DFT results

compound & method & remark & result \\
\hline
rhombohedral Ba2NF(10-14)/tetragonal zinc indium selenide (100) & r2SCAN+rVV10 & - & interfacial work of separation 0.919 J/m^2; shortest film–substrate distance 1.84 Å; dipole-induced potential shift at the interface -2.76 eV \\
cubic nickel(111)/trigonal BaMg2P2(10-11) Schottky contact & r2SCAN+rVV10 with HSE06 band edges & this method failed a lab check: a barrier's change between two metals on one substrate & φBn 0.156 eV; φBp 1.60 eV \\
cubic Co2MnGe(111)/trigonal AgScSe2(0001) & r2SCAN+rVV10 & - & shortest film–substrate distance 2.44 Å; dipole-induced potential shift at the interface 0.613 eV \\
Fddd TiGe2(010) on P-3m1 BaMg2P2(0001) & r2SCAN+rVV10 & this method failed a lab check: work of separation & interfacial work of separation 0.927 J/m^2 \\
Pnma SrCaSn(001) on P63mc CdSe(0001)B, fit 2 & r2SCAN+rVV10 & - & interfacial work of separation 1.33 J/m^2; shortest film–substrate distance 2.88 Å; dipole-induced potential shift at the interface -1.23 eV \\
Pm-3n Nb3Au(100) on P-421c Pd4S(001) & r2SCAN+rVV10 & - & interfacial work of separation 4.89 J/m^2; shortest film–substrate distance 2.50 Å; work function of the film minus that of the substrate -0.968 eV \\
hexagonal zinc(0001)/rhombohedral KLaTe2(10-14), coincidence cell 2 & r2SCAN+rVV10 & this method failed a lab check: work of separation & interfacial work of separation 0.578 J/m^2 \\
monoclinic strontium pyroborate (100)/tetragonal copper indium sulfide (101) & r2SCAN+rVV10 & - & interfacial work of separation 1.19 J/m^2; shortest film–substrate distance 2.12 Å; dipole-induced potential shift at the interface -2.54 eV \\